Compound; Space group; Case; Method; Em (H_i, 3D, HSE06) [eV]
AlGaZnO4; #74; ion: H, by: interstitial, directions: 3; a search for hops corrected in HSE06 (with a learned potential, which alone relaxed some or all structures); 0.51